Simulation summary

1. wurtzite aluminum nitride, magnesium at the aluminum position complexed with beryllium at the aluminum position, charge 0, spin 1, about C1 symmetry, nucleus: Al with 4 N at 1.83 to 1.89 Å, 1.89 Å from the atom with the most spin: DD-PBE0 on HSE06 geometries (remark: the isotropic part lacks core polarization) ²⁷Al isotropic hyperfine coupling constant -13.3 MHz, ²⁷Al anisotropic hyperfine constant b (A∥ = a + 2b) 0.39 MHz
2. theta-alumina, vacancy on the aluminum sublattice complexed with nitrogen at the oxygen position, charge +1, spin 1/2, on the Al site with 4 O at a mean 1.77 Å and the O site with 3 Al at a mean 1.83 Å, about C1 symmetry, nucleus: Al with 6 O at 1.85 to 2.00 Å, part of the defect, 2.73 Å from the atom with the most spin: PBEsol on HSE06 geometries (remark: the isotropic part lacks core polarization) ²⁷Al isotropic hyperfine coupling constant 0.74 MHz, ²⁷Al anisotropic hyperfine constant b (A∥ = a + 2b) 0.75 MHz